Computed values

1. Cd<sub>3</sub>Hg<sub>3</sub>SeTe<sub>5</sub> (space group P3m1, #156), Hg<sub>i</sub> (q = 0) center, periodic cell with 36 atoms: r²SCAN maximum change in position of a host atom 0.116 Å